Simulation summary

HSE06 gives Al$_2$VTi$_3$N$_2$ (11$\bar{2}$0) (P3m1) (slab thickness = 4.4 Å) a computed band gap of 0.00 eV.